| formula | space group | theory | Y 4d partial density of states at the Fermi level per eV per Y atom | Pt 5d partial density of states at the Fermi level per eV per Pt atom | Ga 4s partial density of states at the Fermi level per eV per Ga atom | Ga 4p partial density of states at the Fermi level per eV per Ga atom |
|---|---|---|---|---|---|---|
| Y2PtGa3 | Fmmm | r2SCAN | 0.55 | 0.20 | 0.008 | 0.29 |